Calculated properties

monoclinic hafnium dioxide, vacant O site neighboring Si on the Hf site (Vac_O–Si_Hf), charge +1, spin 1/2, on the O site with 3 Hf at a mean 2.08 Å, about C1 symmetry, nucleus: Hf with 6 O at 2.02 to 2.29 Å, 3.8 Å from the atom with the most spin by PBEsol on HSE06 geometries (remark: hardly checked against measurements for such a metal; this charge is never the stable one; the orbital term is left out, and may be large; the isotropic part lacks core polarization) -> isotropic ¹⁷⁷Hf hyperfine coupling a 247 MHz, axial ¹⁷⁷Hf hyperfine coupling b (A∥ = a + 2b) 11.2 MHz